First-principles data

hydroxylated m-HfO2(-111) slab with 2.3 singly coordinated and 2.3 bridge-bonded OH groups per nm² of surface, Hf atom (in C5H5Hf; bonded to 5 C, and to 3 O of the surface) of the adsorbed product of the step O-H* + (O)2Hf(C5H5)(NMe2)* → (O)3Hf(C5H5)* + HNMe2 (earlier: HfCp(NMe2)3 binds at O-H and loses NMe2 as HNMe2, then the grafted group loses NMe2 as HNMe2 to another O-H), coverage 0.76 per nm²
functional: r2SCAN ΔSCF on r2SCAN+rVV10 geometries
remark: its lab check passed, but had no case like this; the product may have lower forms; less sure for a transition metal in a compound
core-level Hf 4f7/2 binding-energy shift (relative to the substrate's own line): -0.08 eV
initial-state part of the Hf 4f7/2 shift (relative to the substrate's own line): -0.20 eV
final-state (screening) part of the Hf 4f7/2 shift (relative to the substrate's own line): 0.12 eV